Computed values

barium gallium oxide BaGa4O7 (Pmn2_1) | HSE06 | calculated band gap 4.6 eV
ClS2TlZr (P2_1/m) | r2SCAN | r2SCAN gap without the coupling 1.43 eV
zinc cobalt tungsten oxide Zn2CoWO6 (R3) | r2SCAN+U | mean Bader basin volume (Zn) 9.4 Å³ | mean Bader basin volume (Co) 9.1 Å³ | mean Bader basin volume (W) 8.6 Å³ | mean Bader basin volume (O) 11.8 Å³
tantalum osmium telluride TaOsTe4 (Pmn2_1) | r2SCAN+rVV10 | nearest neighbours (Os–Te) 2.67 Å | nearest neighbours (Ta–Te) 2.68 Å
SrTiF6·2H2O (P2_1/c) | r2SCAN | calculated least direct gap 4.80 eV
yttrium magnesium arsenide Y6Mg23As (Fm-3m) | r2SCAN | colour CIELAB (L*) 85 | colour CIELAB (a*) 1 | colour CIELAB (b*) -3 | colour CIELAB (C*) 3
scandium zirconium oxide Sc2Zr2O7 (C2/m) | r2SCAN shifted to the HSE06 gap | refractive index at 589 nm (nearly perpendicular to the ab plane) 1.92 | refractive index at 589 nm (along b) 1.94 | refractive index at 589 nm (at 3° from a) 1.97
Sr3Mg3Ga8 intermetallic (Immm) | r2SCAN | volume 22 Å³ per atom